Computed values

r2SCAN+D3(BJ)-ATM gives Si on the P site (Si_P) in trigonal PNO (space group P32, no. 145) (site fraction 1/18) a calculated widest gap in the density of states around E_F of 5.375 eV and a calculated electronic gap between occupied and empty levels of 0.634 eV.

DFT-r2SCAN predicts that the (110) surface plane of orthorhombic Hf4O (space group Fdd2, no. 43) (14.9 Å slab) has a work function of 3.43 eV.

DFT-r2SCAN predicts that Fe on the W site (Fe_W) in monoclinic NiWO4 (space group P2/c, no. 13) (site fraction 1/4) (remark: not the ground state) has a lattice parameter a of 4.494 Å, a length of lattice vector b of 5.556 Å, a lattice parameter c of 4.875 Å, an average nearest-neighbor distance at the 6-coordinate dopant site of 1.897 Å and a ΔV_atom/V_atom of -4.305 %.

WC gives the (100) surface plane of tetragonal CdSn2Te3 (space group I4/mmm, no. 139) (8.8 Å slab) an ionization potential of 4.53 eV.